Calculated properties

According to r²SCAN+rVV10, the reaction Ge-Se + HF → Ge-F + H-Se of one molecule with one Ge-Se bond in amorphous phase of GeSe (at one 2.37 Å bond picked as typical, with the attacked Ge bonded to 2 Se and 2 Ge, and the leaving Se to 2 Ge at an angle of 107° to the bond, in the product) (remark: a learned potential made the glass) has a Bader atomic charge Q of the attacked germanium centre of 0.84 e, a net Bader charge on the departing Se of -0.27 e, a partial charge (Bader) on the molecule's F of -0.76 e and a net atomic charge of the transferred H from Bader analysis of -0.06 e.
At the r²SCAN+rVV10 level, the reaction Ge-S + HBr → Ge-Br + H-S of one molecule with one Ge-S bond in amorphous phase of GeS₂ (at the saddle point for breaking a typical 2.21 Å bond between the Ge under attack (4 S neighbors) and the leaving S (2 Ge neighbors, bond angle 98°)) (remark: a learned potential made the glass; leaves out any barrier to the bond's final parting) shows a Bader atomic charge Q of the attacked germanium centre of 1.33 e, a net Bader charge on the departing S of -0.48 e, a partial charge (Bader) on the molecule's Br of -0.54 e and a net atomic charge of the transferred H from Bader analysis of 0.22 e.